## tellurium disulfide (TeS<sub>2</sub>) in R-3m
r2SCAN+rVV10 shifted to the HSE06 gap results
refractive index n (λ → ∞): 3.95
ion-clamped dielectric constant: 15.6
real refractive index (589 nm): 4.98
long-wavelength birefringence: 0.587
birefringence Δn at 589 nm: 1.383
photon energy at which the direct absorption coefficient reaches 1 μm⁻¹: 1.25 eV

## laurionite-type barium hydroxide iodide
r2SCAN+rVV10 shifted to the HSE06 gap results
refractive index n (λ → ∞): 1.87
ion-clamped dielectric constant: 3.51
real refractive index (589 nm): 1.92
long-wavelength birefringence: 0.037
birefringence Δn at 589 nm: 0.042
reciprocal dispersive power: 30

## CoAgSe<sub>2</sub> in R3m
r2SCAN shifted to the HSE06 gap results
refractive index n (λ → ∞): 3.75
ion-clamped dielectric constant: 14.1
real refractive index (589 nm): 4.19
long-wavelength birefringence: 0.094
birefringence Δn at 589 nm: 1.250
photon energy at which the direct absorption coefficient reaches 1 μm⁻¹: 1.60 eV

## K<sub>2</sub>Cs<sub>3</sub>P<sub>4</sub> in C2/m
r2SCAN+rVV10 shifted to the HSE06 gap results
refractive index n (λ → ∞): 2.75
ion-clamped dielectric constant: 7.56
real refractive index (589 nm): 2.46
long-wavelength birefringence: 0.746
birefringence Δn at 589 nm: 0.458
photon energy at which the direct absorption coefficient reaches 1 μm⁻¹: 0.89 eV

## SrUO<sub>8</sub>Se<sub>2</sub> in P-1
r2SCAN shifted to the HSE06 gap results
refractive index n (λ → ∞): 1.83
ion-clamped dielectric constant: 3.34
real refractive index (589 nm): 1.87
long-wavelength birefringence: 0.076
birefringence Δn at 589 nm: 0.089
reciprocal dispersive power: 29

## C<sub>18</sub>H<sub>14</sub>FNO<sub>2</sub> in P-1
r2SCAN+rVV10 shifted to the HSE06 gap results
refractive index n (λ → ∞): 1.83
ion-clamped dielectric constant: 3.34
real refractive index (589 nm): 1.91
long-wavelength birefringence: 0.479
birefringence Δn at 589 nm: 0.605
reciprocal dispersive power: 12

## Sn<sub>3</sub>Ba<sub>14</sub>As<sub>12</sub> in R3
r2SCAN+rVV10 shifted to the HSE06 gap results
refractive index n (λ → ∞): 3.12
ion-clamped dielectric constant: 9.77
real refractive index (589 nm): 3.99
long-wavelength birefringence: 0.123
birefringence Δn at 589 nm: 0.674
photon energy at which the direct absorption coefficient reaches 1 μm⁻¹: 1.56 eV

## La2LuRhO6 in P21/c
r2SCAN shifted to the HSE06 gap results
refractive index n (λ → ∞): 2.18
ion-clamped dielectric constant: 4.76
real refractive index (589 nm): 2.24
long-wavelength birefringence: 0.026
birefringence Δn at 589 nm: 0.029
reciprocal dispersive power: 29

## vanadium dioxyfluoride (VO<sub>2</sub>F) in P1
r2SCAN shifted to the HSE06 gap results
refractive index n (λ → ∞): 2.22
ion-clamped dielectric constant: 4.94
real refractive index (589 nm): 2.35
long-wavelength birefringence: 0.309
birefringence Δn at 589 nm: 0.362
reciprocal dispersive power: 13

## Zr(NH2)2F2 in C2/m
r2SCAN+rVV10 shifted to the HSE06 gap results
refractive index n (λ → ∞): 1.71
ion-clamped dielectric constant: 2.93
real refractive index (589 nm): 1.74
long-wavelength birefringence: 0.174
birefringence Δn at 589 nm: 0.216
reciprocal dispersive power: 29

## LuGd<sub>7</sub>O<sub>12</sub> in I2<sub>1</sub>2<sub>1</sub>2<sub>1</sub>
r2SCAN shifted to the HSE06 gap results
refractive index n (λ → ∞): 1.95
ion-clamped dielectric constant: 3.82
real refractive index (589 nm): 1.99
long-wavelength birefringence: 0.001
birefringence Δn at 589 nm: 0.001
reciprocal dispersive power: 41

## FeLa<sub>2</sub>N<sub>3</sub> in C2/c
r2SCAN shifted to the HSE06 gap results
refractive index n (λ → ∞): 3.12
ion-clamped dielectric constant: 9.74
real refractive index (589 nm): 4.02
long-wavelength birefringence: 0.129
birefringence Δn at 589 nm: 0.216
photon energy at which the direct absorption coefficient reaches 1 μm⁻¹: 1.77 eV

## PuY<sub>6</sub>O<sub>12</sub> in R-3
r2SCAN shifted to the HSE06 gap results
refractive index n (λ → ∞): 2.00
ion-clamped dielectric constant: 3.99
real refractive index (589 nm): 2.05
long-wavelength birefringence: 0.059
birefringence Δn at 589 nm: 0.066
reciprocal dispersive power: 26

## C<sub>12</sub>H<sub>11</sub>Cl<sub>2</sub>HgNO<sub>3</sub> in P-1
r2SCAN+rVV10 shifted to the HSE06 gap results
refractive index n (λ → ∞): 1.84
ion-clamped dielectric constant: 3.38
real refractive index (589 nm): 1.90
long-wavelength birefringence: 0.294
birefringence Δn at 589 nm: 0.345
reciprocal dispersive power: 18

## KMnF3 in I4/mcm
r2SCAN+U shifted to the HSE06 gap results
refractive index n (λ → ∞): 1.47
ion-clamped dielectric constant: 2.17
real refractive index (589 nm): 1.48
long-wavelength birefringence: 0.002
birefringence Δn at 589 nm: 0.003
reciprocal dispersive power: 75
measured: KMnF3 (cubic, Pm-3m): refractive index = 1.4458 (at 629 nm, 298 K), electronic permittivity = 2.1 (300 K, infrared reflection)

## elpasolite Cs2NaScF6 in Fm-3m
r2SCAN shifted to the HSE06 gap results
refractive index n (λ → ∞): 1.50
ion-clamped dielectric constant: 2.26
real refractive index (589 nm): 1.51
reciprocal dispersive power: 90
photon energy at which the direct absorption coefficient reaches 1 μm⁻¹: 9.46 eV
computed E<sub>onset</sub> − E<sub>g</sub>: 0.02 eV

## UTlRbCl<sub>6</sub> in P-31c
r2SCAN+U shifted to the HSE06 gap results
refractive index n (λ → ∞): 1.67
ion-clamped dielectric constant: 2.79
real refractive index (589 nm): 1.70
long-wavelength birefringence: 0.040
birefringence Δn at 589 nm: 0.045
reciprocal dispersive power: 33

## HfBaGeO<sub>5</sub> in C2/c
r2SCAN shifted to the HSE06 gap results
refractive index n (λ → ∞): 1.85
ion-clamped dielectric constant: 3.42
real refractive index (589 nm): 1.88
long-wavelength birefringence: 0.056
birefringence Δn at 589 nm: 0.061
reciprocal dispersive power: 47

## Ga2(SeO4)3 in R-3
r2SCAN shifted to the HSE06 gap results
refractive index n (λ → ∞): 1.74
ion-clamped dielectric constant: 3.01
real refractive index (589 nm): 1.76
long-wavelength birefringence: 0.003
birefringence Δn at 589 nm: 0.003
reciprocal dispersive power: 45

## MoKH<sub>2</sub>Cl<sub>8</sub> in P-1
r2SCAN+U+rVV10 shifted to the HSE06 gap results
refractive index n (λ → ∞): 1.96
ion-clamped dielectric constant: 3.83
real refractive index (589 nm): 2.33
long-wavelength birefringence: 0.219
birefringence Δn at 589 nm: 0.573
photon energy at which the direct absorption coefficient reaches 1 μm⁻¹: 2.08 eV

## Fe<sub>4</sub>Te<sub>3</sub>Se in P1
r2SCAN+rVV10 shifted to the HSE06 gap results
refractive index n (λ → ∞): 3.40
ion-clamped dielectric constant: 11.5
real refractive index (589 nm): 4.02
long-wavelength birefringence: 0.716
birefringence Δn at 589 nm: 1.339
photon energy at which the direct absorption coefficient reaches 1 μm⁻¹: 1.50 eV

## rubidium tetraphenylborate (C<sub>24</sub>H<sub>20</sub>BRb) in I-42m
r2SCAN+rVV10 shifted to the HSE06 gap results
refractive index n (λ → ∞): 1.76
ion-clamped dielectric constant: 3.09
real refractive index (589 nm): 1.81
long-wavelength birefringence: 0.076
birefringence Δn at 589 nm: 0.086
reciprocal dispersive power: 22

## SnCaF<sub>6</sub> in Fm-3m
r2SCAN shifted to the HSE06 gap results
refractive index n (λ → ∞): 1.35
ion-clamped dielectric constant: 1.81
real refractive index (589 nm): 1.35
reciprocal dispersive power: 92
photon energy at which the direct absorption coefficient reaches 1 μm⁻¹: 8.69 eV
computed E<sub>onset</sub> − E<sub>g</sub>: 0.60 eV

## UCs<sub>6</sub>O<sub>6</sub> in R-3
r2SCAN shifted to the HSE06 gap+SOC results
refractive index n (λ → ∞): 1.86
ion-clamped dielectric constant: 3.46
real refractive index (589 nm): 1.90
long-wavelength birefringence: 0.015
birefringence Δn at 589 nm: 0.019
reciprocal dispersive power: 30

## FeCu<sub>2</sub>SiS<sub>4</sub> in I-42m
r2SCAN shifted to the HSE06 gap results
refractive index n (λ → ∞): 2.54
ion-clamped dielectric constant: 6.46
real refractive index (589 nm): 2.73
long-wavelength birefringence: 0.070
birefringence Δn at 589 nm: 0.097
photon energy at which the direct absorption coefficient reaches 1 μm⁻¹: 2.77 eV

## NpBaKO<sub>4</sub> in I4mm
r2SCAN shifted to the HSE06 gap results
refractive index n (λ → ∞): 1.88
ion-clamped dielectric constant: 3.55
real refractive index (589 nm): 1.92
long-wavelength birefringence: 0.082
birefringence Δn at 589 nm: 0.076
reciprocal dispersive power: 28

## FrRbHgF4 in I4mm
r2SCAN shifted to the HSE06 gap results
refractive index n (λ → ∞): 1.59
ion-clamped dielectric constant: 2.52
real refractive index (589 nm): 1.61
long-wavelength birefringence: 0.004
birefringence Δn at 589 nm: 0.002
reciprocal dispersive power: 42

## Au<sub>2</sub>BaF<sub>8</sub> in I-4
r2SCAN shifted to the HSE06 gap results
refractive index n (λ → ∞): 1.65
ion-clamped dielectric constant: 2.71
real refractive index (589 nm): 1.67
long-wavelength birefringence: 0.124
birefringence Δn at 589 nm: 0.134
reciprocal dispersive power: 43

## CaV<sub>4</sub>O<sub>20</sub>P<sub>4</sub> in P-1
r2SCAN+U shifted to the HSE06 gap results
refractive index n (λ → ∞): 2.33
ion-clamped dielectric constant: 5.43
real refractive index (589 nm): 1.93
long-wavelength birefringence: 0.641
birefringence Δn at 589 nm: 1.767
photon energy at which the direct absorption coefficient reaches 1 μm⁻¹: 1.67 eV

## KYbP2O7 in P21/c
r2SCAN shifted to the HSE06 gap results
refractive index n (λ → ∞): 1.51
ion-clamped dielectric constant: 2.27
real refractive index (589 nm): 1.51
long-wavelength birefringence: 0.014
birefringence Δn at 589 nm: 0.015
reciprocal dispersive power: 93

## Cs2LaCeS4 in P-3m1
r2SCAN+rVV10 shifted to the HSE06 gap results
refractive index n (λ → ∞): 2.00
ion-clamped dielectric constant: 4.00
real refractive index (589 nm): 2.05
long-wavelength birefringence: 0.062
birefringence Δn at 589 nm: 0.073
reciprocal dispersive power: 25

## CdCu<sub>2</sub>B<sub>2</sub>O<sub>6</sub> in P2<sub>1</sub>/c
r2SCAN shifted to the HSE06 gap results
refractive index n (λ → ∞): 1.84
ion-clamped dielectric constant: 3.38
real refractive index (589 nm): 1.88
long-wavelength birefringence: 0.232
birefringence Δn at 589 nm: 0.266
reciprocal dispersive power: 24